YAg7Zn5 [Imm2]
functional: r2SCAN meta-GGA
CIELAB lightness L*: 89
CIELAB a*: -1
CIE b*: 9
chroma C*: 9

GdMg2Ag [Fm-3m]
functional: r2SCAN meta-GGA
interband contribution to ε_2 at 0.5 eV: 58
interband contribution to ε_2 at 0.75 eV: 42
interband contribution to ε_2 at 1 eV: 28
interband contribution to ε_2 at 1.25 eV: 18
interband contribution to ε_2 at 1.5 eV: 17
interband contribution to ε_2 at 2 eV: 15

Li8OsO6 [P-1]
functional: r2SCAN meta-GGA
electron DOS effective mass: 16 m_0
effective density of states for electrons at room temperature: 1.6e+21 cm⁻³
energy separation to the next conduction band of the same spin: 0.07 eV
effective mass of holes: 14 m_0
m_dh*: 13 m_0
VB effective density of states at room temperature: 1.2e+21 cm⁻³

Ca2YWO6 [P2_1/c]
functional: r2SCAN+U
electron DOS effective mass: 0.99 m_0
effective density of states for electrons at room temperature: 2.5e+19 cm⁻³
energy separation to the next conduction band of the same spin: 0.00 eV
E_CBM(opposite spin) − E_CBM: 0.40 eV
effective mass of holes: 2.6 m_0
m_dh*: 1.7 m_0

Cd2OS [Cmc21]
functional: r2SCAN shifted to the HSE06 gap
theoretical absorption onset relative to the band gap: 0.21 eV
optical absorption edge at 10 μm⁻¹ (direct transitions only): 2.89 eV
absorption coefficient at 589 nm from direct transitions: 6.3 per μm
photovoltaic efficiency limit of a 0.5 μm film from direct optical transitions: 26.0 %

La3Ni2Al7 [R-3m]
functional: r2SCAN meta-GGA
remark: metallic, and in good metals electrons carry most of the heat
bulk/shear modulus ratio: 1.57
longitudinal sound velocity v_L: 5.50 km s⁻¹
shear sound velocity: 3.23 km s⁻¹
average elastic wave velocity v_m: 3.58 km s⁻¹
Θ_D: 396 K
minimum lattice thermal conductivity κ_min: 0.92 W/m·K

Ti4N [Pm-3m]
functional: r2SCAN meta-GGA
interband contribution to ε_2 at 3 eV: 17
interband contribution to ε_2 at 5 eV: 5.8

TaNi15Ge4 [P4/mmm]
functional: r2SCAN meta-GGA
bandwidth of hyperbolic dispersion: 0.00 eV
mean imaginary part of the interband dielectric function from 800 to 2500 nm: 54

YAgAl3 [I-4m2]
functional: r2SCAN meta-GGA
mean imaginary part of the interband dielectric function from 800 to 2500 nm: 26

Y3Ir2Si2 [Cmcm]
functional: r2SCAN meta-GGA
ΔH_f: -1.07 eV/atom

Fe3Te4 [R-3]
functional: r2SCAN meta-GGA
absolute local spin moment on Fe including SOC: 2.70 μB
net spin moment with SOC: 7.33 μB per formula unit

C7H16N6O3 [P-1]
functional: HSE06 hybrid DFT
theoretical E_g (direct): 4.03 eV
theoretical band gap with SOC: 4.04 eV